Computed values

1. AlCo$_{8}$Ga$_{3}$Ta$_{4}$ in P4/mmm: r²SCAN current spin polarisation (positive for majority spin) 100 %, smallest principal value of the plasma frequency tensor 3.09 eV, intraband plasma frequency maximised over crystal directions 3.15 eV, resistivity–mean free path product 26.3 10⁻¹⁶ Ω m², resistivity–mean free path product along the most favorable axis 25.9 10⁻¹⁶ Ω m², product of bulk resistivity and mean free path along the least favourable axis 27.1 10⁻¹⁶ Ω m²
2. ReRh$_{3}$W$_{2}$ in P2$_{1}$/m: r²SCAN current spin polarisation (positive for majority spin) 0.00 %, smallest principal value of the plasma frequency tensor 5.00 eV, intraband plasma frequency maximised over crystal directions 5.65 eV, resistivity–mean free path product 9.9 10⁻¹⁶ Ω m², resistivity–mean free path product along the most favorable axis 9.1 10⁻¹⁶ Ω m², product of bulk resistivity and mean free path along the least favourable axis 11.2 10⁻¹⁶ Ω m²
3. ZrFeAl in Imma: r²SCAN current spin polarisation (positive for majority spin) 8 %, smallest principal value of the plasma frequency tensor 2.77 eV, intraband plasma frequency maximised over crystal directions 4.06 eV, resistivity–mean free path product 15.5 10⁻¹⁶ Ω m², resistivity–mean free path product along the most favorable axis 12.5 10⁻¹⁶ Ω m², product of bulk resistivity and mean free path along the least favourable axis 24.6 10⁻¹⁶ Ω m²
4. Al$_{6}$Ni$_{5}$ in Immm: r²SCAN current spin polarisation (positive for majority spin) 0.00 %, smallest principal value of the plasma frequency tensor 4.36 eV, intraband plasma frequency maximised over crystal directions 5.55 eV, resistivity–mean free path product 11.4 10⁻¹⁶ Ω m², resistivity–mean free path product along the most favorable axis 9.6 10⁻¹⁶ Ω m², product of bulk resistivity and mean free path along the least favourable axis 14.2 10⁻¹⁶ Ω m²
5. rhodium monosilicide (RhSi) in Pnma: r²SCAN current spin polarisation (positive for majority spin) 0.00 %, smallest principal value of the plasma frequency tensor 1.24 eV, intraband plasma frequency maximised over crystal directions 3.45 eV, resistivity–mean free path product 29.4 10⁻¹⁶ Ω m², resistivity–mean free path product along the most favorable axis 16.6 10⁻¹⁶ Ω m², product of bulk resistivity and mean free path along the least favourable axis 101.5 10⁻¹⁶ Ω m²